{"formula": "CdGaSbTe", "sg": "R3m, rhombohedral", "case": "(0001) plane strained biaxially by +2.25%", "xc": "GGA-PBEsol", "lowest optical phonon at the zone centre (negative if imaginary) [cm⁻¹]": 33.24}
{"formula": "Cd4S2SeTe", "sg": "P4mm, tetragonal", "xc": "r²SCAN", "calculated band gap [eV]": 0.0}
{"formula": "Ni4Bi3PTe4", "sg": "P3m1, trigonal", "xc": "rVV10", "volume [Å³ per atom]": 24}
{"formula": "ZrInSn2", "sg": "P4/mmm", "xc": "optB88-vdW", "volume [Å³ per atom]": 24}
{"formula": "Nb4AsP3", "sg": "Pmm2, orthorhombic", "case": "-4.5% biaxial strain parallel to (001), zero out-of-plane strain", "xc": "MS-PBEl", "density of states within about 0.2 eV of the Fermi level [states/eV per atom]": 0.152, "energy relative to the unstrained cell [meV/atom]": 111.5, "mean in-plane stress, positive in tension [GPa]": -26.59}
{"formula": "Mo3Cu", "sg": "Immm, orthorhombic", "xc": "GGA-PBEsol", "bulk modulus [GPa]": 241}
{"formula": "Ti4RuPd", "sg": "P4/mmm, tetragonal", "case": "(001) plane strained biaxially by -1%", "xc": "r²SCAN", "energy relative to the unstrained cell [meV/atom]": 2.897, "mean in-plane stress, positive in tension [GPa]": -2.749}
{"formula": "Cu2Al3", "sg": "I4/mmm, tetragonal", "xc": "r2SCAN+SOC", "calculated band gap [eV]": 0.0}
{"formula": "BeCdSnSiP4", "sg": "I-4", "xc": "PET-MAD-S 1.6 (machine-learned potential)", "volume [Å³ per atom]": 21}
{"formula": "Hf3TaV2", "sg": "P4mm, tetragonal", "xc": "HSEsol", "density of states within about 0.4 eV of the Fermi level [states/eV per atom]": 0.877, "energy of mixing from Ta2V and Hf2V in the P4/nmm structure [meV/atom]": 59.33}
{"formula": "Cs2H2FI3", "sg": "Fmm2, orthorhombic", "xc": "PET-MAD-S 1.6+D3(BJ) (machine-learned potential)", "remark": "without LO-TO splitting", "top optical phonon [cm⁻¹]": 3296}
{"formula": "AuLi2PSe4", "sg": "I-42m, tetragonal", "xc": "optB88-vdW", "volume [Å³ per atom]": 24}
{"formula": "YGaO3", "sg": "R3c", "xc": "GGA-PBEsol", "birefringence (extraordinary less ordinary index)": -0.061}
{"formula": "Na2GeMoN4", "sg": "I-4, tetragonal", "case": "ε_[001] = +1.6%, uniaxial", "xc": "r²SCAN", "mean transverse strain [%]": -0.568}
{"formula": "magnesium orthosilicate (Mg2SiO4)", "sg": "Fd-3m, cubic", "xc": "LDA", "calculated band gap [eV]": 5.0, "lab value": "Mg2SiO4 (forsterite, Pnma): band gap = 8.4 eV (single crystal)"}
{"formula": "Nb7Ge", "sg": "Pm-3, cubic", "xc": "r²SCAN", "Poisson's ratio (Hill average)": 0.324, "longitudinal speed of sound in a polycrystal [km/s]": 5.676, "transverse speed of sound in a polycrystal [km/s]": 2.899, "elastic Debye temperature [K]": 370.8}
{"formula": "Cr2InB", "sg": "P6_3/mmc, hexagonal", "xc": "PBEsol+SOC", "net moment [μB per atom]": 0.2}
{"formula": "LiIrSe2", "sg": "P-3m1", "xc": "GGA-PBEsol", "remark": "doubtful: two programs disagree under PBEsol", "hole mass (harmonic mean over directions) [m_e]": 0.574}
{"formula": "PbPtWO6", "sg": "P312, trigonal", "xc": "HSE", "calculated band gap [eV]": 2.9}
{"formula": "SnSi3", "sg": "Pmmn, orthorhombic", "case": "(010) plane strained biaxially by -1.5%", "xc": "r²SCAN", "energy relative to the unstrained cell [meV/atom]": 5.779, "mean in-plane stress, positive in tension [GPa]": -2.671}
{"formula": "half-Heusler TiIrAs", "sg": "F-43m, cubic", "xc": "HSE12s", "mean electron mass [electron masses]": 0.32}
{"formula": "MgZrIrGa", "sg": "F-43m, cubic", "xc": "r²SCAN", "hole mass (harmonic mean over directions) [m_e]": 0.528, "shear modulus (Hill average) [GPa]": 55.11, "Young's modulus (Hill average) [GPa]": 147.4, "elastic constant C11 [GPa]": 181.3, "elastic constant C12 [GPa]": 136.7}
{"formula": "AgAuNi10", "sg": "C2/m, monoclinic", "xc": "HSE", "remark": "doubtful: the cell isn't fully relaxed", "net moment [μB per atom]": 0.8}
{"formula": "Ga5NP4", "sg": "R3m, rhombohedral", "xc": "PET-OMAD-S+D3(BJ) (machine-learned potential)", "bulk modulus [GPa]": 93}